With r2SCAN meta-GGA, we obtain for La3MnInS7 (P63) a principal component of the electric field gradient at the lanthanum site of 9.67 ×10²¹ V/m², a η_Q(La) of 0.99, a magnitude of e²qQ/h at the La site of 48.1 MHz, a frequency of the uppermost La NQR line of 9.23 MHz, a principal component of the electric field gradient at the manganese site of -0.41 ×10²¹ V/m² and a η_Q(Mn) of 0.00.
Calculations on CrNi₃P₄ (Pm) with r2SCAN meta-GGA yield a principal component of the electric field gradient at the chromium site of 2.50 ×10²¹ V/m², a η_Q(Cr) of 0.98, a magnitude of e²qQ/h at the Cr site of 9.08 MHz and a frequency of the uppermost Cr NQR line of 5.22 MHz.
With r2SCAN+U, we obtain for KNaFeO₃ (C2/c) a principal component of the electric field gradient at the potassium site of 2.62 ×10²¹ V/m², a η_Q(K) of 0.56, a magnitude of e²qQ/h at the K site of 3.82 MHz, a frequency of the uppermost K NQR line of 2.01 MHz, a principal component of the electric field gradient at the sodium site of 0.98 ×10²¹ V/m² and a η_Q(Na) of 0.35.
Calculations on Sc₂ZrSnN (P4/mmm) with r2SCAN meta-GGA yield a principal component of the electric field gradient at the scandium site of -7.88 ×10²¹ V/m², a η_Q(Sc) of 0.43, a magnitude of e²qQ/h at the Sc site of 41.9 MHz, a frequency of the uppermost Sc NQR line of 8.81 MHz, a principal component of the electric field gradient at the zirconium site of -17.1 ×10²¹ V/m² and a η_Q(Zr) of 0.00.
With r2SCAN+U, we obtain for Ti₂Sn(PO₄)₃ (R-3c) a principal component of the electric field gradient at the titanium site of -5.19 ×10²¹ V/m², a η_Q(Ti) of 0.00, a magnitude of e²qQ/h at the Ti site of 31.0 MHz, a frequency of the uppermost Ti NQR line of 6.64 MHz, a principal component of the electric field gradient at the tin site of -9.17 ×10²¹ V/m² and a η_Q(Sn) of 0.00.
Calculations on Ca₆PbO₈ (Fm-3m) with r2SCAN meta-GGA yield a principal component of the electric field gradient at the calcium site of 1.63 ×10²¹ V/m², a η_Q(Ca) of 0.59, a magnitude of e²qQ/h at the Ca site of 1.60 MHz, a frequency of the uppermost Ca NQR line of 0.331 MHz and a principal component of the electric field gradient at the lead site of 0.00 ×10²¹ V/m².
Calculations on Y2SiP (Cmcm) with r2SCAN meta-GGA yield a principal component of the electric field gradient at the silicon site of -4.05 ×10²¹ V/m², a η_Q(Si) of 0.21, a principal component of the electric field gradient at the phosphorus site of -1.35 ×10²¹ V/m² and a η_Q(P) of 0.39.
Calculations on Zr₈FeIr₃ (C222) with r2SCAN meta-GGA yield a principal component of the electric field gradient at the iron site of -3.98 ×10²¹ V/m² and a η_Q(Fe) of 0.05.
With r2SCAN meta-GGA, we obtain for Pt2Ag2Au3 (C2/m) a principal component of the electric field gradient at the silver site of -3.15 ×10²¹ V/m² and a η_Q(Ag) of 0.72.
Calculations on Sc₄Co₂Ni (R-3m) with r2SCAN meta-GGA yield a principal component of the electric field gradient at the cobalt site of -0.36 ×10²¹ V/m², a η_Q(Co) of 0.09, a magnitude of e²qQ/h at the Co site of 3.67 MHz, a frequency of the uppermost Co NQR line of 0.785 MHz, a principal component of the electric field gradient at the nickel site of -0.99 ×10²¹ V/m² and a η_Q(Ni) of 0.33.
Calculations on SnNbMoO₆ (P4₂nm) with r2SCAN+U yield a principal component of the electric field gradient at the molybdenum site of -3.82 ×10²¹ V/m², a η_Q(Mo) of 0.95, a magnitude of e²qQ/h at the Mo site of 2.03 MHz and a frequency of the uppermost Mo NQR line of 0.541 MHz.
With r2SCAN meta-GGA, we obtain for YSc2Ag2 (Cmcm) a principal component of the electric field gradient at the yttrium site of 3.24 ×10²¹ V/m² and a η_Q(Y) of 0.46.
With r2SCAN meta-GGA, we obtain for SrCo₃Si₂ (P6/mmm) a principal component of the electric field gradient at the strontium site of 11.4 ×10²¹ V/m², a η_Q(Sr) of 0.00, a magnitude of e²qQ/h at the Sr site of 84.3 MHz, a frequency of the uppermost Sr NQR line of 14.1 MHz, a principal component of the electric field gradient at the cobalt site of -3.50 ×10²¹ V/m² and a η_Q(Co) of 0.01.
Calculations on HgGaSbTe (R3m) with r2SCAN+rVV10 yield a principal component of the electric field gradient at the gallium site of 2.58 ×10²¹ V/m², a η_Q(Ga) of 0.00, a magnitude of e²qQ/h at the Ga site of 10.7 MHz, a frequency of the uppermost Ga NQR line of 5.33 MHz, a principal component of the electric field gradient at the antimony site of -0.46 ×10²¹ V/m² and a η_Q(Sb) of 0.00.
Calculations on Ni₄Zn₈In (I4/mmm) with r2SCAN meta-GGA yield a principal component of the electric field gradient at the nickel site of -2.82 ×10²¹ V/m², a η_Q(Ni) of 0.49, a magnitude of e²qQ/h at the Ni site of 11.1 MHz, a frequency of the uppermost Ni NQR line of 5.75 MHz, a principal component of the electric field gradient at the indium site of 4.42 ×10²¹ V/m² and a η_Q(In) of 0.00.
Calculations on Sc₄Zn₃In (R-3m) with r2SCAN meta-GGA yield a principal component of the electric field gradient at the indium site of -0.22 ×10²¹ V/m², a η_Q(In) of 0.00, a magnitude of e²qQ/h at the In site of 4.09 MHz and a frequency of the uppermost In NQR line of 0.682 MHz.